In12Ga3Si2N13 (P1), close pair / DFT-PBEsol / E_int of the pair (< 0 for attraction) -2.746 eV
Co₃Sn₂Se₂ (R-3m) / optB88-vdW / density of states within about 0.4 eV of the Fermi energy 0.637 states/eV per atom / electron spin polarization in an energy window around E_F 10.09 %